MeCHO adsorbed on amorphous SiO2 with 4.1 F per nm², coverage 0.69 per nm², reacted: its O on 1 Si, 1 of its C on 1 O, inserted into a surface bond, and in the surface 1 Si-O bond opened by ωB97M-V//r2SCAN+rVV10 (remark: not checked against measurements; one small patch, and a learned potential made the glass; the surface is metastable, as it has a lower form; other products may be lower) => energy change on reactive adsorption of the gas-phase molecule (negative if exothermic) -1.11 eV
fcc Ir(111) / D513 Ni2Al3(11-20) junction, bottom-to-top order, 11:2 surface-cell match, maximum strain 2.6%, 2° twist between close-packed rows of successive crystals by LAK + Landauer transport (remark: the same calculation in r2SCAN missed its lab check on sharp joins of pure metals; an idealized interface) => resistance-area product 1.55 fΩ m², mean electron reflection probability for incidence from the lower Ir 80.7 %, mean interface reflection probability for electrons from the upper Ni2Al3 32.3 %, specific Landauer conductance (per unit area) 0.3644 ×10¹⁵ S/m²
wet-etch step in which aqueous HF2⁻ breaks the Si-H bond of the silicon model cluster SiH(SiH3)2-H, associative attack at 1 molar etchant, with 4 more water molecules included explicitly by PBE0-D3(BJ)/SMD//B3LYP-D4 (remark: this method missed its lab check) => ΔG‡ at 25 °C (maximum rise in G from the reactants or any prior minimum) 77.5 kJ/mol, log₁₀(k_TST/s⁻¹) per bond (25 °C, [etchant] = 1 M) -0.8
RuCl2(CO)3 adsorbate on Ru(0001) by detailed balance with unit sticking on RPBE//rev-vdW-DF2 (remark: the same calculation in rev-vdW-DF2 missed its lab check on binding energies; some starts fell apart, so it may be short-lived) => log10 of the rate constant for desorption in s⁻¹ at 200 °C -10.6, log10 of the rate constant for desorption in s⁻¹ at 300 °C -5.7, log10 of the rate constant for desorption in s⁻¹ at 400 °C -2.3
InGaZnO4 in the amorphous phase, O atom (bonded to 1 Ga and 2 Zn; 2.85 Å from the defect) at an O vacancy holding one H (charge +1; as H on metal; the missing O was bonded to 2 Ga and 1 Zn; nearest metals Ga at 1.8 Å, Zn at 2.0 Å, Ga at 2.8 Å, In at 2.9 Å and In at 3.4 Å) by r2SCAN (remark: such values missed their lab check; a learned potential made the glass; includes a lasting rearrangement of the glass; the sign means little, as η is near 1) => nuclear quadrupole coupling constant C_Q of ¹⁷O 3.16 MHz, quadrupole asymmetry parameter η 0.96
polar orthorhombic (Pca21) HfO2 with Ce on 6.25% of the cation sites, (111) film at +1% biaxial strain, one quasi-random Hf30Ce2O64 cell by r2SCAN+rVV10 => Ce effective coordination number 6.7, average bond length lav of Ce 2.267 angstrom, Hf effective coordination number 6.7, average bond length lav of Hf 2.140 angstrom, O effective coordination number 3.4, average bond length lav of O 2.145 angstrom
gas-phase reaction CH3CCN(CH3)CH3 → CH3CCNCH3 + CH3 by a collision-limit estimate on PBE0-D3(BJ) with Lindemann falloff (remark: not checked against measurements) => lg(k_upper / s⁻¹) at 300 °C, 100 Pa of N2 -4.4
bixbyite In2O3 (Ia-3), sulfur substituting for oxygen (S_O), charge +2, atom: In with 5 O at 2.07 to 2.66 Å and 1 S at 2.37 Å, 2.4 Å from the defect by r2SCAN ΔSCF (remark: such values missed their lab check, which had only other elements) => In 3d binding energy shift with respect to the corresponding site in the pristine bulk 1.02 eV, In 3d core-level shift with respect to the site-averaged pristine bulk value 1.04 eV, initial-state component of the indium 3d XPS chemical shift, referenced to the same crystallographic site in the defect-free host 1.22 eV, screening contribution to the In 3d binding-energy shift with respect to the corresponding site in the pristine crystal -0.20 eV
glassy AlF3, reaction Al(NMe2)2* + F* + HNMe2(g) → Al(NMe2)3* + HF(g) at a top Al atom (originally bonded to 5 F), surface unit cell of 1.39 nm² by HSE06-D3(BJ)//r2SCAN+rVV10 (remark: not checked against measurements; one site of one small amorphous model) => reaction energy of the ligand's uptake 1.42 eV
β-Si3N4(0001) with NH2 and NH coverages of 6.0 and 6.0 nm⁻², etch step (*N)2(*NH)SiH + H2O(g) → (*N)2(*NH)Si(OH) + H2(g) (H2O replacing H), 1.50 nm² supercell by HSE06-D3(BJ)//r2SCAN+rVV10 (remark: r2SCAN+rVV10 missed its lab check on barriers) => reaction barrier measured from the adsorbed initial state 2.19 eV, transition-state energy relative to the separated reactants 1.62 eV, backward activation energy Ea,b (adsorbed products as reference) 2.92 eV
gallium zinc oxide (amorphous, 1 Ga per 5 Zn), Zn atom (bonded to 3 O; 3.84 Å from the defect) at interstitial H (charge -1; as H on metal; nearest metals Ga at 1.6 Å, Zn at 2.0 Å, Zn at 2.8 Å, Zn at 2.9 Å and Zn at 3.1 Å) by LAK on r2SCAN geometries (remark: such values missed their lab check; a learned potential made the glass; usually not the lowest form at this charge; includes a lasting rearrangement of the glass) => QCC C_Q for Zn-67 53.3 MHz
Cl_O in amorphous In-Ga-Zn-O (In:Ga:Zn = 1:1:2), O site originally coordinated by three Zn (1.93, 2.01, 2.11 Å) and one In (2.08 Å) by r2SCAN (remark: a learned potential made the glass; not checked against measurements; one site in one model; in a larger cell the conduction band may take its electrons; the ion has left its site, so it's more like an interstitial near a neutral vacancy) => (−/+) defect level below the bottom of the conduction band -0.54 eV
pristine rutile SnO2(110), reaction Sn(CH3COO)* + CH3COOH(g) → Sn(CH3COO)2* + H* (on O) at a top Sn atom (originally bonded to 5 O), surface unit cell of 1.29 nm² by RPBE//r2SCAN+rVV10 (remark: not checked against measurements; a state may be metastable; sensitive to the slab's thickness) => reaction energy of the ligand's uptake 0.05 eV
wurtzite ZnO(0001) surface hydroxylated with 5.6 OH/nm² at bridging sites, reaction O-H* + SiMe3(NMe2) → O-SiMe3* + HNMe2 (SiMe3(NMe2) = (dimethylamino)trimethylsilane), 1.08 nm² surface unit cell by r2SCAN+rVV10 (remark: the polar slab has an unscreened field) => H–N separation at the saddle point for the bond that forms 1.42 angstrom, Si–O separation at the saddle point for the bond that forms 1.74 angstrom, O–H separation at the saddle point for the bond that breaks 1.13 angstrom, lower bound on the imaginary frequency of the transition state 376 cm-1
Al(CH3CH(CH2)CH3)2(dmap) adsorbed on Al-terminated θ-CuAl2(001), dmap: 1-dimethylamino-2-propoxide by rev-vdW-DF2 => change in zero-point energy upon adsorption -0.02 eV, q_ads (Bader) -0.58 e, change in work function due to adsorption of one adsorbate per 1.83 nm² -0.49 eV, ω_max of the adsorbate (harmonic) 3025 cm-1
a free-standing (111) film of 5 cation layers cut from polar orthorhombic (Pca21) HfO2, polar axis c, with 1 H2O taken up on each face per 45 Å² cell by one-shot HSE06 on r2SCAN+rVV10 orbitals and geometries (remark: not checked against measurements; includes the effect of the field from its faces' net charge) => slab energy in excess of the bulk crystal and free H2O at 0 K, divided by the total area of both surfaces 0.831 J/m^2, total energy referenced to the bulk monoclinic (P21/c) crystal and isolated H2O molecules at T = 0 K 304.9 meV per cation
Si-terminated fluorite CoSi2(100) roughened by a half-monolayer strip of its own atoms between two straight steps, steps about 15.0 Å apart, 113 Å² surface cell by PBEsol + Boltzmann transport (remark: the same calculation in r2SCAN missed its lab check on pure metals; the bare face reconstructs in this cell) => 1 - p (0 for a specular surface) 0.471, (ρ_film − ρ0)·t/2 for a thick film with two identical surfaces, averaged over current directions 7.78 μΩ cm nm, per-surface coefficient of the 1/thickness term in thick-film resistivity along [011], parallel to the step edges 4.14 μΩ cm nm, size-effect resistivity increase × thickness for one surface (thick film, J ∥ [01-1], J ⊥ steps) 11.38 μΩ cm nm
Al2 Sc1 (Fd-3m), missing aluminum atom (v_Al) by r2SCAN + dilute-defect thermodynamics (remark: not checked against measurements) => effective defect formation energy in the stoichiometric compound at low temperature 1.60 eV
B4 Rh1 Y1 (Pbam), relaxed using the r2SCAN functional, c the shortest axis and b the longest by LAK + Boltzmann transport with a constant mean free path (remark: the same calculation in r2SCAN missed its lab check; the mean Hall coefficient's sign depends on the scattering that is assumed) => ordinary low-field Hall coefficient RH for B ∥ a at 295 K (negative for electrons) -3.15 ×10⁻¹⁰ m³/C, ordinary RH at 295 K (H ∥ b, low-field limit, negative if electron-like) 3.49 ×10⁻¹⁰ m³/C, 295 K low-field ordinary Hall coefficient (B along c, electrons negative, holes positive) -5.25 ×10⁻¹⁰ m³/C, ordinary Hall coefficient R0 in the weak-field limit at 295 K, averaged over directions (negative for electron-like carriers) -1.64 ×10⁻¹⁰ m³/C
adlayer of Me-amd on Sc/Si-terminated ScSi(010) (axes c < a < b), 1.6 nm² cell, Me-amd: N,N'-dimethylacetamidinate by rev-vdW-DF2 => WF at 2.5 per nm² 2.17 eV, average net Bader charge on each adsorbate at 2.5 nm^-2 -0.76 e, WF at 3.1 per nm² 2.09 eV, average net Bader charge on each adsorbate at 3.1 nm^-2 -0.76 e, WF at 3.8 per nm² 2.13 eV, average net Bader charge on each adsorbate at 3.8 nm^-2 -0.75 e
decomposition of adsorbed CF2C(O)CC(CF3)O to adsorbed CC(CF3)O and adsorbed CF2CO on the Rh(211) surface by harmonic transition-state theory on RPBE//rev-vdW-DF2 => decadic logarithm of the forward rate coefficient in s⁻¹ at 200 °C 2.2, decadic logarithm of the forward rate coefficient in s⁻¹ at 300 °C 4.1, decadic logarithm of the forward rate coefficient in s⁻¹ at 400 °C 5.5, log10 of the reverse rate coefficient in s⁻¹ per surface site at 300 °C, for unit coverages of the reacting species -0.8
transformation of H2O2 plus GeH2(OH)(SnH3) into H2O plus GeH2(OH)(OSnH3) under aqueous conditions, undissociated species, c = 1 mol/L, pure H2O as implicit solvent only by r2SCAN-D4/SMD//B3LYP-D4 (remark: checked against only a few measurements) => Gibbs free energy of reaction at 25 °C -354.9 kJ/mol
Ga1 Sb1, erbium substituting for gallium (Er_Ga), under the most favourable growth conditions for the dopant, Δμ_Er = -2.23 eV and Δμ_Ga = 0 eV relative to the elemental phases by r2SCAN+rVV10 with HSE06 band edges (remark: an unsure finite-size correction; the guest's 4f shell is frozen; not checked against measurements) => defect formation energy at the valence band maximum (q = +2) 2.90 eV, defect formation energy at the valence band maximum (q = 0) 2.21 eV, defect formation energy at the valence band maximum (q = -1) 3.34 eV, defect formation energy at the valence band maximum (q = -2) 4.73 eV, formation energy ΔEf with the Fermi level at the center of the bandgap 2.21 eV
K + Cu system (two neutral atoms in free space), lowest-lying state found, unrestricted orbitals by scalar-relativistic CCSD(T) (remark: unlike r2SCAN's) => excess of α over β electrons at an interatomic distance of 0.6 Å 0.00
amorphous Al2O3 with 7.2 OH/nm², Mo(CO)6 adsorbed on a full inhibitor layer of iodoethane (bound by EtI + H* → C2H5* + HI; 4.5 per nm²), less one molecule per cell,, 1.11 nm² surface unit cell by r2SCAN+rVV10 (remark: not checked against measurements; one patch of a glass that a learned potential made; the slab has a lower form) => energy change on adsorption of the intact molecule (negative if bound) -0.59 eV
beta-Ga2O3 (C2/m), silicon–carbon defect pair (Si_Ga–C_O), charge -1, on the O site with 4 Ga at 1.87 to 2.07 Å and the Ga site with 4 O at 1.84 to 1.87 Å, atom: Si with 3 O at 1.69 to 1.70 Å and 1 C at 1.76 Å, part of the defect by r2SCAN => QTAIM atomic charge of Si in the ground state 3.07 e
superlattice of alternating (110) layers of perovskite SrTiO3 and SrHfO3, 1 and 1 cation planes in turn, stress-free, space group P21, pseudocubic axes a ≤ b, single domain at 0 K and fixed strain by LDA (remark: the same calculation in r2SCAN+rVV10 missed its lab check; the cell is polar, so this may be a frozen ferroelectric's response; omits the quantum motion that keeps real SrTiO3 non-polar) => ⟨εs⟩ 38.6, static permittivity ε⊥ perpendicular to the layers 50.7, εs along a 46.7, static κ along the b axis 43.3, static permittivity parallel to the c axis 26.0
gaseous RuF(CO)2⁻, anion of: dicarbonylfluororuthenium by ωB97M-V//ωB97X-D3(BJ) => ground-state multiplicity 1
an isolated pair of neutral Cr and Ag atoms, lowest electronic state found, relative to the separate atoms by scalar-relativistic CCSD(T) (remark: not checked against measurements) => interaction potential at an internuclear distance of 0.7 Å 564.7 eV, interaction potential at an internuclear distance of 0.8 Å 329.7 eV, interaction potential at an internuclear distance of 0.9 Å 201.7 eV, interaction potential at an internuclear distance of 1 Å 127.4 eV, interaction potential at an internuclear distance of 1.1 Å 82.23 eV, interaction potential at an internuclear distance of 1.2 Å 54.03 eV
the reactant complex of the gas-phase oxygen transfer Ru(dmbd)(CO)2 + N2O → RuO(dmbd)(CO)2 + N2, singlet; dmbd: 2,3-dimethylbutadiene by PBE0-D3(BJ)//ωB97X-D3(BJ) (remark: not checked against measurements) => ΔH(298 K) relative to separated reactants -60.9 kJ/mol
a free-standing (001) film of 6 cation layers cut from polar orthorhombic (Pca21) Hf0.5Zr0.5O2, polar axis c, Hf and Zr in alternate planes, with 4 H2O taken up on each face per 26 Å² cell, faces named by its polarization as cut by LDA on r2SCAN+rVV10 geometries (remark: not checked against measurements; the film left that phase as it relaxed, and what it became depends on the search; some molecules are loosely bound and turn easily; sensitive to the arrangement of H) => vacuum level step across the film (positive-polarization side minus negative-polarization side) 0.01 eV
wurtzite AlN containing 33.3 at.% dysprosium relative to total cations, σ = 0, monodomain, single SQS configuration, Al32Dy16N48 by r2SCAN (remark: the same calculation in r2SCAN+rVV10 missed its lab check) => piezoelectric tensor component d33 14.7 pm/V, piezoelectric tensor component d31 -6.5 pm/V, piezoelectric tensor component d15 -5.2 pm/V, effective piezoelectric coefficient d33,f of a clamped film along c 8.07 pm/V